Simulation summary

* (001)-oriented Ta4NiAl surface (P4/mcc), without spin polarization: DFT-r2SCAN work function Φ 4.38 eV
* Ag2BeSiSe4 (I-4): DFT-HSE06 static εr 8.8
* MgGaZrP3O12 (R3c), temperature: 300: Boltzmann equation in PET-MAD, on a structure that the potential relaxed and DFT didn't relative coherence contribution to the lattice thermal conductivity at 300 K (BTE, machine-learned potential) 44.56 %, proportion of heat-carrying phonon scattering due to 4-phonon interactions at 300 K (Peierls-Boltzmann equation, machine-learning force field) 12.7 %, Λ50 at 300 K (phonon BTE, MLIP) 4.8 nm, a-axis lattice thermal conductivity at 300 K (BTE, machine-learned potential) 1.54 W m-1 K-1, MLIP-based phonon thermal conductivity in the b direction at 300 K from Boltzmann transport theory 1.54 W m-1 K-1, phonon thermal conductivity along the c axis at 300 K from the BTE with an ML potential 1.45 W m-1 K-1
* (100)-oriented Y6CdTl5 surface (Cmmm): DFT-r2SCAN surface energy γ 0.87 J/m^2